Calculated properties

r2SCAN with a full core hole run on amorphous InGaZnO4, O atom (neighbours Ga at 1.91 Å (which has 5 O), Zn at 1.99 Å (4 O), In at 2.01 Å (5 O)), defect-free, quenched sample 2, 1 eV broadening, energy scale calibrated to ZnO's measured peak (remark: not checked against measurements; a learned potential made the glass) finished: O K-edge σ_abs at peak 1 of 3 = 1.05 Mb, O K-edge absorption cross section at the 2nd of 3 peaks = 0.44 Mb, maximum cross-section of the 3rd of 3 peaks in the O K-edge absorption spectrum = 0.44 Mb